Calculated properties

Calculations on the reaction Ru(dmbd)(CO)3 → Ru(dmbd)(CO)2* + CO (Ru(dmbd)(CO)3 = tricarbonyl(2,3-dimethylbutadiene)ruthenium) on amorphous HfO$_{2}$ with a surface F density of 6.7 nm⁻² (1.19 nm² cell) with r²SCAN+rVV10 (remark: one patch of a glass that a learned potential made; the slab has a lower form) yield a Ru–F separation at the saddle point for the bond that forms of 2.72 Å, a d$_{TS}$(Ru–C) of the bond cleaved in the reaction of 2.54 Å, a lower bound on the imaginary frequency of the transition state of 144 1/cm and a ΔE$_{ZPE}$ of the transition state with respect to the isolated reactants of 0.00 eV. Calculations on bis(ethylcyclopentadienyl)ruthenium adsorbed on a full inhibitor layer of 1,2-ethanedithiol (bound by ethanedithiol → C2H5S2* + ½ H2; 6.1 per nm²) on bare Cu(111) (1.48 nm² cell) with transition-state theory on optB88-vdW//r²SCAN+rVV10 (remark: not checked against measurements; with estimated vibrations) yield an activation energy for molecular desorption from the Arrhenius equation at 250 °C of 0.77 eV, a log10 of the first-order rate constant for molecular desorption in s⁻¹ at 150 °C of 9.1, a log10 of the first-order rate constant for molecular desorption in s⁻¹ at 250 °C of 10.8 and a log10 of the first-order rate constant for molecular desorption in s⁻¹ at 350 °C of 12.0. Calculations on the reaction Mo(PhEt)2 → Mo(PhEt)* + PhEt (Mo(PhEt)2 = bis(ethylbenzene)molybdenum) on (3 NH$_{2}$ + 1 NH$_{3}$) per 4 top Al atoms on AlN(0001) (1.00 nm² cell, gas at 10 Pa) with transition-state theory on r²SCAN+rVV10 (remark: this method missed its lab check on sticking probabilities; a higher saddle may lie on the way; a lower path may exist; a structure isn't fully relaxed; an unconfirmed saddle; from a constrained structure, not a true saddle; the polar slab has an unscreened field) yield a lg(r$_{net}$ / s⁻¹) per site, competing pathways excluded, T = 150 °C of -13.7, a lg(r$_{net}$ / s⁻¹) per site, competing pathways excluded, T = 250 °C of -11.0, a lg(r$_{net}$ / s⁻¹) per site, competing pathways excluded, T = 350 °C of -9.2 and a lg(r$_{net}$ / s⁻¹) per site, competing pathways excluded, T = 450 °C of -7.9. Calculations on (1,3-cyclohexadiene)(methylcyclopentadienyl)iridium adsorbed on amorphous SiO$_{2}$ with a methylated surface, used as a model of SiOCH, having 2.8 Si-CH$_{3}$ and 1.4 OH per square nanometer (1.45 nm² cell) with r²SCAN+rVV10 (remark: one patch of a glass that a learned potential made; the slab may have a lower form) yield an adsorption-induced change in cell dipole moment, positive with the positive end outward of 0.17 e Å, a ΔZPE for adsorption of 0.03 eV and a harmonic adsorption entropy at 250 °C and 1 bar of -189 J/(mol K).